DFT results

Crystal, Case, Functional, Remark, Arrhenius activation energy of molecular desorption (250 °C) [eV], Log10 of the rate constant of molecular desorption in s⁻¹ (150 °C), Log10 of the rate constant of molecular desorption in s⁻¹ (250 °C), Log10 of the rate constant of molecular desorption in s⁻¹ (350 °C)
a-SiO2 with an OH site density of 4.1 sites/nm², "trimethylgallium adsorbed, 1.45 nm² cell", transition-state theory on optB88-vdW//r2SCAN+rVV10, not checked against measurements; one patch of a glass that a learned potential made; the slab has a lower form, 0.64, 10.2, 11.7, 12.7